| Crystal | Symmetry | Functional | Static relative permittivity |
|---|---|---|---|
| RbAg2Cl3 | No. 71 | r2SCAN | 8.5 |